triclinic ReSeTe (No. 2) / rev-vdW-DF2 (remark: doubtful: it includes the strain energy of another functional's geometry) / E_form: -0.1 eV/atom